| Crystal | Symmetry | System | Theory | Remark | Result |
|---|---|---|---|---|---|
| otherwise H-covered Si(001)-2×1 with rebonded SB steps | - | reaction SiH3Cl(g) → SiH2Cl* + H* (dissociative adsorption) at the two atoms of the upper terrace's last dimer (bare Si and bare Si), 4.73 nm² cell | r2SCAN+rVV10 | this method missed its lab check on barriers | activation barrier relative to the adsorbed state 0.26 eV; ETS relative to separated reactants -0.04 eV; reverse barrier 2.24 eV; overall activation energy, largest rise from any state to a later one 0.26 eV |
| beta-gallium(III) oxide | - | substitutional K impurity at the Ga site, Ga site in a shell of 4 O, mean radius 1.84 Å, charge states +2 and +1 with net moments of 4 μB and 3 μB respectively, the +1 state being metastable | HSE06 | the same atoms are lower as another defect; the spin is unsure | (2+/+) thermodynamic transition level above the valence band edge 0.34 eV; (2+/+) thermodynamic transition level below the conduction band edge 3.87 eV |
| La on Si's site with added H near the interface of nitrided SiO2 on the polar faces of 4H-SiC | - | 4H-SiC (0001) Si-face/SiO2 after nitridation, interface 1, 2.9 Å into the 4H-SiC | HSE06 | one site in one model; a broken-symmetry spin state; not checked against measurements | +2/+1 CTL referenced to the 4H-SiC VBM 0.00 eV |
| vitreous Al3O3N | - | reaction Al-N + H2 → Al-H + H-N of one molecule with one Al-N bond, one 1.93 Å Al–N bond chosen for a low-energy product, attacked Al bonded to 2 O + 2 N, leaving N bonded to 4 Al, its other bonds at 100°, 107° and 107° to the reacting bond | transition-state theory on r2SCAN+rVV10 | not checked against measurements; a learned potential made the glass; other bonds change too; no tunnelling or back reaction | decadic logarithm of the kinetic prefactor in s⁻¹ with the zero-point vibrational term at 25 °C 14.0; decadic logarithm of the kinetic prefactor in s⁻¹ with the zero-point vibrational term at 400 °C 13.5; decadic logarithm of the kinetic prefactor in s⁻¹ with the zero-point vibrational term at 900 °C 13.3 |
| zinc-blende gallium(III) arsenide | - | B–As complex (B_Ga–As_Ga), charge +1, spin 1/2, about Cs symmetry, nucleus: As with 1 As at 2.49 Å and 3 Ga at 2.49 Å, 4.15 Å from the atom with the most spin, mean of 2 alike | HSE06 | the isotropic part lacks core polarization; in a test radical the isotropic part was over 25% off the all-electron value | principal HFCC A(⁷⁵As), smallest in magnitude 7.64 MHz; ⁷⁵As principal hyperfine coupling constant of intermediate magnitude 8.18 MHz; largest-magnitude principal value of the ⁷⁵As hyperfine tensor 89.3 MHz |
| Ru substituting for Sc at the coincidence interface of Al3Sc(111) with Ru(0001) | - | one solute atom per 0.87 nm², with Ru strained 2.7% and 2.7% to fit a 3:13 surface-cell match at 16.1° rotation | PBEsol | the same calculation in r2SCAN missed its lab check; an idealized interface, with no sites tried inside the Ru; the conductor would break within itself first | Δ(2γ_int) per solute atom in the Rice-Wang model, solute on the Al3Sc fracture surface (negative = embrittling) 0.08 eV |
| elementary step *CH3CHCHC → *CH2CHCHC + *H on the Si/Ti-terminated (131) facet of TiSi2 (C54 structure, a < b < c) | - | - | RPBE//rev-vdW-DF2 | - | activation energy (Ea) relative to the adsorbed reactant state 0.65 eV |
| tungsten mononitride | Pm-3m | Pt in an interstitial position | r2SCAN | not checked against measurements; it pushes an atom of W off its site | E_sol(Pt) vs. bulk Pt 4.07 eV |
| niobium mononitride | P-6m2 | C hopping between interstitial positions, kick-out configuration with C in place of N at the energy minimum, taken at the highest saddle for 3D migration, with 3 Nb and 4 N around C | r2SCAN | - | C Bader charge -0.66 e; C Bader volume 7.3 Å^3 |
| a Si vacancy with added 3 H near the interface of pseudomorphic Si0.75Ge0.25 on Si(001) | - | 3.4 Å into the Si from interface 1 | HSE06 | one site in one model; not checked against measurements | binding energy (positive if bound) relative to 3 separate atoms of interstitial H 6.8 Å into the Si (Fermi level at the CBM of Si0.75Ge0.25) 5.56 eV |
| homogeneous gas-phase protolytic reaction between Pt(CH2CHCH2)2 and HBr producing Pt(CH2CHCH2)Br and CH3CHCH2 | - | - | PBE0-D3(BJ)//ωB97X-D3(BJ) | the same calculation in ωB97M-V missed its lab check on transition metals' reaction enthalpies | ΔrH(298 K) -38.6 kJ/mol |
| LaF3 surface with (0001) orientation | - | reaction La(SCH3)* + F* + CH3SH(g) → La(SCH3)2* + HF(g) at a top La atom (originally bonded to 9 F), 1.33 nm^2 surface supercell | r2SCAN+rVV10 | not checked against measurements | ΔE_rxn for the ligand-uptake step 0.67 eV |